When Al_Mo in 2H-MoSe2 (growth conditions chosen to minimise the dopant's formation energy, chemical potentials of -2.48 eV (Al) and -2.27 eV (Mo) referenced to the elements) is calculated with r²SCAN+rVV10 with HSE06 band edges (remark: not checked against measurements), the formation energy in the +1 charge state with the Fermi level at the valence band maximum is 3.17 eV, the formation energy in the 0 charge state with the Fermi level at the valence band maximum is 2.91 eV, the formation energy in the -1 charge state with the Fermi level at the valence band maximum is 3.42 eV, the formation energy in the -2 charge state with the Fermi level at the valence band maximum is 4.37 eV, the formation energy in the -3 charge state with the Fermi level at the valence band maximum is 5.71 eV and the ΔHf (EF = E_VBM + Eg/2) is 2.72 eV. We ran r²SCAN with HSE06 band edges on W_i in Dy2O3 [Ia-3] (under the most favourable growth conditions for the dopant, Δμ_W = 0 eV relative to the elemental phase) (remark: a lower state may be missing; an unsure finite-size correction; the guest's 4f shell is frozen; not checked against measurements) and found that its formation energy in the +6 charge state with the Fermi level at the valence band maximum is -9.30 eV, its formation energy in the +5 charge state with the Fermi level at the valence band maximum is -7.79 eV, its formation energy in the +4 charge state with the Fermi level at the valence band maximum is -5.94 eV, its formation energy in the +3 charge state with the Fermi level at the valence band maximum is -4.02 eV and its ΔHf (EF = E_VBM + Eg/2) is 4.16 eV. We ran r²SCAN with HSE06 band edges on As_Ta in B-Ta2O5 [C2/c] (growth conditions chosen to minimise the dopant's formation energy, chemical potentials of -2.57 eV (As) and -8.07 eV (Ta) referenced to the elements) (remark: not checked against measurements) and found that its formation energy in the +2 charge state with the Fermi level at the valence band maximum is 0.66 eV, its formation energy in the 0 charge state with the Fermi level at the valence band maximum is 1.82 eV, its formation energy in the -1 charge state with the Fermi level at the valence band maximum is 5.27 eV, its formation energy in the -2 charge state with the Fermi level at the valence band maximum is 7.88 eV and its ΔHf (EF = E_VBM + Eg/2) is 1.82 eV. We ran r²SCAN with HSE06 band edges on Mo on Al's site in InAl7N8 [Cm] (an ordered alloy, on the 4b site with 4 N neighbours at a mean 1.90 Å, with chemical potentials relative to the elements of -1.07 eV for Mo and -3.06 eV for Al) (remark: an unsure finite-size correction; not checked against measurements) and found that its formation energy in the +3 charge state with the Fermi level at the valence band maximum is -3.17 eV. When Cl_i in B-Nb2O5 (each chemical potential set to the energy per atom of the pure element) is calculated with HSE (remark: a lower state may be missing; an unsure finite-size correction; not checked against measurements), the formation energy in the +5 charge state with the Fermi level at the valence band maximum is -5.12 eV. We ran r²SCAN+rVV10 with HSE06 band edges on Co on Al's site in In3AlAs4 [P-43m] (an ordered alloy, in the growth that favours it most, with chemical potentials relative to the elements of -0.22 eV for Co and -0.85 eV for Al) (remark: the defect may not keep this charge in a larger cell; not checked against measurements) and found that its formation energy in the +1 charge state with the Fermi level at the valence band maximum is 2.06 eV. We ran r²SCAN+rVV10 with HSE06 band edges on Ru on Mo's site in 2H-MoS2 [P63/mmc] (in the growth that favours it most, with chemical potentials relative to the elements of -2.21 eV for Ru and -2.97 eV for Mo) (remark: a lower state may be missing; not checked against measurements) and found that its formation energy in the -1 charge state with the Fermi level at the valence band maximum is 3.53 eV and its formation energy in the -2 charge state with the Fermi level at the valence band maximum is 5.27 eV. We ran r²SCAN with HSE06 band edges + a polaron self-interaction correction on K on Zn's site in wurtzite ZnO [P63mc] (in the growth that favours it most, with chemical potentials relative to the elements of -1.68 eV for K and -2.18 eV for Zn) (remark: not converged with the cell's size; not checked against measurements) and found that its formation energy in the 0 charge state with the Fermi level at the valence band maximum is 2.70 eV. We ran r²SCAN+rVV10 with HSE06 band edges on In_B in hexagonal BN (growth conditions chosen to minimise the dopant's formation energy, chemical potentials of 0 eV (In) and -1.77 eV (B) referenced to the elements) (remark: not converged with the cell's size; not checked against measurements) and found that its formation energy in the +1 charge state with the Fermi level at the valence band maximum is 4.54 eV, its formation energy in the 0 charge state with the Fermi level at the valence band maximum is 5.40 eV, its formation energy in the -1 charge state with the Fermi level at the valence band maximum is 9.36 eV, its formation energy in the -2 charge state with the Fermi level at the valence band maximum is 13.35 eV and its ΔHf (EF = E_VBM + Eg/2) is 5.40 eV. We ran r²SCAN with HSE06 band edges on Au on Si's site in Si2ON2 [Cmc21] (in the growth that favours it most, with chemical potentials relative to the elements of 0 eV for Au and -1.69 eV for Si) (remark: not converged with the cell's size; an unsure finite-size correction; not checked against measurements) and found that its formation energy in the -3 charge state with the Fermi level at the valence band maximum is 18.92 eV and its formation energy in the -4 charge state with the Fermi level at the valence band maximum is 25.40 eV. We ran r²SCAN+rVV10 with HSE06 band edges on Co_Zn in ZnTe [F-43m] (growth conditions chosen to minimise the dopant's formation energy, chemical potentials of 0 eV (Co) and -0.76 eV (Zn) referenced to the elements) (remark: not checked against measurements) and found that its formation energy in the 0 charge state with the Fermi level at the valence band maximum is 0.38 eV, its formation energy in the -1 charge state with the Fermi level at the valence band maximum is 1.80 eV, its formation energy in the -2 charge state with the Fermi level at the valence band maximum is 4.83 eV and its ΔHf (EF = E_VBM + Eg/2) is 0.38 eV. When Se on O's site in HfO2 [Pca21] (on the 4a site with 3 Hf + 1 O neighbours at a mean 2.21 Å, in the growth that favours it most, with chemical potentials relative to the elements of 0 eV for Se and -3.35 eV for O) is calculated with r²SCAN with HSE06 band edges (remark: not checked against measurements), the formation energy in the +3 charge state with the Fermi level at the valence band maximum is -1.29 eV, the formation energy in the +2 charge state with the Fermi level at the valence band maximum is -0.45 eV, the formation energy in the +1 charge state with the Fermi level at the valence band maximum is 1.63 eV, the formation energy in the 0 charge state with the Fermi level at the valence band maximum is 3.58 eV and the ΔHf (EF = E_VBM + Eg/2) is 3.58 eV. We ran r²SCAN with HSE06 band edges on N_i in rutile (TiO2) (under the most favourable growth conditions for the dopant, Δμ_N = -1.03 eV relative to the elemental phase) (remark: a lower state may be missing; not checked against measurements) and found that its formation energy in the -3 charge state with the Fermi level at the valence band maximum is 12.30 eV and its ΔHf (EF = E_VBM + Eg/2) is 4.83 eV. When Na_i in diamond-cubic Ge [Fd-3m] (under the most favourable growth conditions for the dopant, Δμ_Na = -0.42 eV relative to the elemental phase) is calculated with r²SCAN with HSE06 band edges + a hydrogenic model with r²SCAN's band mass (remark: an unsure finite-size correction; a lower state may be missing; not checked against measurements), the formation energy in the 0 charge state with the Fermi level at the valence band maximum is 1.84 eV. We ran r²SCAN with HSE06 band edges on B_i in cubic Sc2O3 (under the most favourable growth conditions for the dopant, Δμ_B = -0.09 eV relative to the elemental phase) (remark: a lower state may be missing; not checked against measurements) and found that its formation energy in the +3 charge state with the Fermi level at the valence band maximum is -8.41 eV, its formation energy in the +2 charge state with the Fermi level at the valence band maximum is -4.05 eV, its formation energy in the +1 charge state with the Fermi level at the valence band maximum is -0.33 eV, its formation energy in the 0 charge state with the Fermi level at the valence band maximum is 4.06 eV, its formation energy in the -1 charge state with the Fermi level at the valence band maximum is 8.67 eV and its ΔHf (EF = E_VBM + Eg/2) is 0.13 eV. We ran r²SCAN with HSE06 band edges on C_Al in alpha-AlF3 (growth conditions chosen to minimise the dopant's formation energy, chemical potentials of 0 eV (C) and -7.98 eV (Al) referenced to the elements) (remark: an unsure finite-size correction; not checked against measurements) and found that its formation energy in the -2 charge state with the Fermi level at the valence band maximum is 20.68 eV and its formation energy in the -3 charge state with the Fermi level at the valence band maximum is 29.71 eV. We ran r²SCAN with HSE06 band edges on As_i in m-ZrO2 (under the most favourable growth conditions for the dopant, Δμ_As = 0 eV relative to the elemental phase) (remark: a lower state may be missing; an unsure finite-size correction; not checked against measurements) and found that its formation energy in the +5 charge state with the Fermi level at the valence band maximum is -6.70 eV and its formation energy in the +4 charge state with the Fermi level at the valence band maximum is -4.54 eV. When Na_i in diamond (C) (under the most favourable growth conditions for the dopant, Δμ_Na = 0 eV relative to the elemental phase) is calculated with r²SCAN with HSE06 band edges (remark: a lower state may be missing; not checked against measurements), the formation energy in the +1 charge state with the Fermi level at the valence band maximum is 14.68 eV, the formation energy in the 0 charge state with the Fermi level at the valence band maximum is 18.49 eV and the ΔHf (EF = E_VBM + Eg/2) is 17.33 eV. When K_i in 2H-WSe2 (under the most favourable growth conditions for the dopant, Δμ_K = -1.48 eV relative to the elemental phase) is calculated with r²SCAN+rVV10 with HSE06 band edges (remark: a lower state may be missing; not converged with the cell's size; not checked against measurements), the formation energy in the +1 charge state with the Fermi level at the valence band maximum is 1.91 eV and the ΔHf (EF = E_VBM + Eg/2) is 2.67 eV. We ran r²SCAN+rVV10 with HSE06 band edges on Ru_i in monoclinic As2Se3 (under the most favourable growth conditions for the dopant, Δμ_Ru = -1.39 eV relative to the elemental phase) (remark: a lower state may be missing; not checked against measurements) and found that its formation energy in the +3 charge state with the Fermi level at the valence band maximum is 1.01 eV, its formation energy in the +2 charge state with the Fermi level at the valence band maximum is 0.66 eV, its formation energy in the +1 charge state with the Fermi level at the valence band maximum is 1.54 eV, its formation energy in the 0 charge state with the Fermi level at the valence band maximum is 2.53 eV, its formation energy in the -1 charge state with the Fermi level at the valence band maximum is 3.74 eV and its formation energy in the -2 charge state with the Fermi level at the valence band maximum is 5.05 eV. When interstitial Si in Ta3N5 [Cmcm] (with chemical potentials relative to the elements of -1.62 eV for Si) is calculated with r²SCAN with HSE06 band edges + a hydrogenic model with r²SCAN's band mass (remark: a lower state may be missing; not checked against measurements), the formation energy in the +1 charge state with the Fermi level at the valence band maximum is 2.09 eV and the formation energy in the 0 charge state with the Fermi level at the valence band maximum is 4.36 eV. We ran HSE on Nb on C's site in 4H-SiC [P63mc] (on the 2a site with 4 Si neighbours at a mean 1.89 Å, with the pure elements as reservoirs) (remark: a hybrid suits this metal reservoir poorly; not checked against measurements) and found that its formation energy in the -1 charge state with the Fermi level at the valence band maximum is 11.46 eV. We ran r²SCAN with HSE06 band edges on Hf on Zr's site in Pb2ZrTiO6 [R3m] (in the growth that favours it most, with chemical potentials relative to the elements of -9.21 eV for Hf and -9.04 eV for Zr) (remark: not checked against measurements) and found that its formation energy in the +3 charge state with the Fermi level at the valence band maximum is -0.15 eV, its formation energy in the +2 charge state with the Fermi level at the valence band maximum is -0.16 eV, its formation energy in the 0 charge state with the Fermi level at the valence band maximum is -0.05 eV and its ΔHf (EF = E_VBM + Eg/2) is -0.05 eV. When Mg on Ga's site in ZnInGaO4 [R3m] (in the growth that favours it most, with chemical potentials relative to the elements of -4.85 eV for Mg and -3.76 eV for Ga) is calculated with r²SCAN with HSE06 band edges (remark: not checked against measurements), the formation energy in the +1 charge state with the Fermi level at the valence band maximum is 1.55 eV, the formation energy in the -1 charge state with the Fermi level at the valence band maximum is 2.33 eV and the ΔHf (EF = E_VBM + Eg/2) is 0.81 eV.